ZnAl2GeN4 (I-42m) was studied in r2SCAN meta-GGA, where its Frohlich coupling (hole) equals 1.3 and its Frohlich coupling (electron) equals 0.58. NaSmTe2 (R-3m) was studied in r2SCAN meta-GGA, where its Frohlich coupling (hole) equals 1.4 and its Frohlich coupling (electron) equals 1.4. BiRuS (P21/c) was studied in r2SCAN meta-GGA, where its Frohlich coupling (hole) equals 0.23 and its Frohlich coupling (electron) equals 0.22. Within r2SCAN meta-GGA, post-perovskite MgGeO3 (Cmcm) is found to have a Frohlich coupling (hole) of 4.3 and a Frohlich coupling (electron) of 1.7. Within r2SCAN meta-GGA, Ti3O3N2 (Cmcm) is found to have a Frohlich coupling (hole) of 1.2 and a Frohlich coupling (electron) of 1.5. Cu2CdSiTeS3 (Cm) was studied in r2SCAN meta-GGA, where its Frohlich coupling (hole) equals 0.81 and its Frohlich coupling (electron) equals 0.37. Cu8GeS6 (Pmn21) was studied in r2SCAN meta-GGA, where its Frohlich coupling (hole) equals 1.3 and its Frohlich coupling (electron) equals 0.61. CuGaTeSe (Cc) was studied in r2SCAN meta-GGA, where its Frohlich coupling (hole) equals 0.20 and its Frohlich coupling (electron) equals 0.099. wurtzite-derived Mg2PN3 was studied in r2SCAN meta-GGA, where its Frohlich coupling (hole) equals 2.1 and its Frohlich coupling (electron) equals 1.1. Within r2SCAN meta-GGA, trechmannite (AgAsS2) is found to have a Frohlich coupling (hole) of 1.5 and a Frohlich coupling (electron) of 1.7. Within r2SCAN meta-GGA, MgTa2O6 (P42/mnm) is found to have a Frohlich coupling (hole) of 3.1 and a Frohlich coupling (electron) of 3.1. Within r2SCAN meta-GGA, Mg2SeS (R-3m) is found to have a Frohlich coupling (hole) of 2.1 and a Frohlich coupling (electron) of 1.3. Within r2SCAN meta-GGA, rutile GeO2 (P42/mnm) is found to have a Frohlich coupling (hole) of 2.5 and a Frohlich coupling (electron) of 1.1. sinoite (Si2ON2) was studied in r2SCAN meta-GGA, where its Frohlich coupling (hole) equals 2.8 and its Frohlich coupling (electron) equals 1.1. Within r2SCAN meta-GGA, breyite (CaSiO3) (P-1) is found to have a Frohlich coupling (hole) of 8.2 and a Frohlich coupling (electron) of 2.6. orthorhombic BaSiO3 was studied in r2SCAN meta-GGA, where its Frohlich coupling (hole) equals 18 and its Frohlich coupling (electron) equals 3.6. Zn4Se3S (P-43m) was studied in r2SCAN meta-GGA, where its Frohlich coupling (hole) equals 0.91 and its Frohlich coupling (electron) equals 0.42.